1. anticotunnite Mg2Si(010) slab, 4.2 Å thick film: HSE06 (remark: doubtful: it includes the strain energy of another functional's geometry) specific surface energy 0.78 J/m^2